According to PBEsol ΔSCF on r2SCAN+rVV10 geometries, an F atom (bonded to W, and to Hf of the surface) of intact adsorbed WF6 on surface-fluorinated (-111)-oriented monoclinic HfO2 (fluorine areal density 18.3 nm⁻²) (coverage = 0.76/nm2) (remark: its lab check passed, but had no case like this; the surface is metastable, as it has a lower form; a bond of the surface opens) has a BE(F 1s) relative to E_vac of the surface prior to adsorption (single-line experimental calibration) of 693.26 eV. At the HSE06 level, a regular Ge-Ge bond decorated with 2 H near the Ge(001)/GeO2 interface (at a depth of 1.1 Å in the Ge from interface 1) (remark: one site in one model; the passivant doesn't stay bonded at the defect; its depth differs with its charge) shows an integrated spin density in charge state +1 of 1 Bohr magnetons and a peak single-atom spin from Hirshfeld population analysis, on Ge, in the +1 charge state of 0.23 Bohr magnetons. At the LDA level, polar orthorhombic (Pca21) Hf0.5Zr0.5O2 with Se on 1.56% of the anion sites (no applied stress, random alloy modelled by one Hf16Zr16O63Se SQS, single-domain, axis convention: 1 the longest axis, 3 parallel to P on the fluorite-referenced branch) (remark: not checked against measurements) shows a piezoelectric strain constant d33 of -2.8 pm/V, a piezoelectric strain constant d31 of -1.2 pm/V, a piezoelectric strain constant d32 of -1.9 pm/V, a piezoelectric strain constant d15 of -0.9 pm/V, a piezoelectric strain constant d24 of 8.1 pm/V and a d33,f (clamped film, along c) of -3.96 pm/V. At the ωB97M-V/SMD//B3LYP-D4 level, the aqueous cleavage of the Mo-O bond of MoO2(OH)-OMoO2OH (a cluster model of MoO3) by OH⁻ (6 further explicit waters, etchant at 1 mol/L, hydrolysis) (remark: this method missed its lab check; includes the metal's uptake of water; the metal may hold too few waters; forms with a further bridge, which can be much lower, were left out) shows an electronic energy of the entrance-channel complex relative to the separated-reactant asymptote of -189.8 kJ/mol, an electronic activation energy ΔE‡ for breaking the Mo–O bond, referenced to infinitely separated reactants of -142.6 kJ/mol and an electronic energy of the exit-channel complex relative to the separated-reactant asymptote of -160.7 kJ/mol. At the HISS + one-dimensional multiphonon theory with HSE06 coupling level, a substitutional bismuth dopant complexed with a chlorine interstitial in diamond cubic elemental silicon (spin magnetic moments of 0 and 1 μB in charge states +2 and +1, respectively) (remark: one charge is never the lowest (negative U); the pair isn't bound at some charges; from an extrapolated curve; such values missed their lab check badly, and real capture can be far faster) shows a hole-capture cross section of the +1 charge state at room temperature, direct multiphonon process of 1.4e-19 cm². At the RPBE//rev-vdW-DF2 level, the reaction HI* → H* + I* on Ru(0001) precovered with 1.3 dmbd per nm² (1.59 nm² cell, dmbd: 2,3-dimethylbutadiene) (remark: not checked against measurements) shows a ΔEr (each adsorbed species calculated separately) of -2.28 eV. At the r2SCAN+rVV10 level, the reaction In-O + H2 → In-H + H-O of one molecule with one In-O bond in InGaZnO4 (amorphous) (one 2.26-Å bond chosen as typical, the In under attack bonded to 6 O, the departing O to 2 Zn and 2 In at 90°, 99° and 132° to that bond, molecule next to it, not yet reacted) (remark: a learned potential made the glass) shows a q_Bader(attacked In) of 1.93 e, a Bader charge on the leaving O atom of -1.27 e, a Bader charge of the molecule-derived attacking H of 0.12 e and a q_Bader(transferred H) of -0.14 e. According to HSE06 on r2SCAN geometries, an H atom (neighbours Zn at 1.53 Å (which has 2 O); nearest O at 2.73 and 3.01 Å) at an O vacancy with one H 2.4 Å away (charge -1; as H on metal; the missing O was bonded to 1 Ga and 3 Zn; the metals nearest to the vacant site are Zn at 1.6 Å, Ga at 1.8 Å, Zn at 2.0 Å, Zn at 2.5 Å and Zn at 3.5 Å) in amorphous oxide of Ga and Zn in the atomic ratio 1:2 (remark: such values missed their lab check, which had only other elements; a learned potential made the glass; metals trap two of the electrons, and in HSE06 such forms are almost never as stable as charge +1) has a ²H quadrupole coupling constant C_Q of 0.077 MHz and a η (EFG) of 0.03. According to HSE06 (partly with r2SCAN force constants) + T-matrix and Boltzmann transport, Be on Sn's site in rutile SnO2 [P42/mnm] (charge -2, Be relaxed off the site, no free-carrier scattering, 1e20 defects/cm³, 300 K, relaxation-time approximation) (remark: the same calculation in r2SCAN missed its lab check on dopants that give free carriers; the defect's scattering is probably a little low) has a vibrational frequency below which modes carry 50% of the phonon heat flux of 2.3 THz and a phonon mean free path (MFP) at which cumulative κ reaches 50% of the total of 68 nm. According to r2SCAN, the Cu-H pair (Cu on Mo's site and interstitial H) in molybdenum [Im-3m] (108-atom host supercell) (remark: not checked against measurements; only an order of magnitude, with no vibrational entropy) has a log10 of the equilibrium association constant K = [XY]/([X][Y]) in dilute solution at 100 °C (pair and free-solute concentrations per host atom) of 6.1 and a log10 of the equilibrium association constant K = [XY]/([X][Y]) in dilute solution at 400 °C (pair and free-solute concentrations per host atom) of 3.6. According to ωB97M-V//r2SCAN+rVV10, the reaction Zr* + 4 F* + 2 HNMe2(g) → Zr vacancy + ZrF2(NMe2)2(g) + 2 HF(g) at a top Zr atom (originally bonded to 6 F) on β-ZrF4(-111) slab (lateral cell area of 1.80 nm²) (remark: r2SCAN+rVV10 missed its lab check on which materials etch) has an overall reaction energy per atom removed of 5.09 eV. According to r2SCAN+rVV10, a C atom (in CH5InN; bonded to 3 H and In) of the adsorbed product of the step O-InMe2* + NH3 → O-InMe(NH2)* + CH4 (earlier: InMe3 binds at O-H and loses Me as CH4) on α-cristobalite SiO2(101) with 4.9 single silanols per nm² (coverage 0.61 per nm²) (remark: the product may have lower forms) has a bond length d(C-H) of 1.09 angstrom, a bond length d(C-In) of 2.13 angstrom and a height along the surface normal, measured from the adsorbate-free slab's topmost heavy atom of 2.4 angstrom.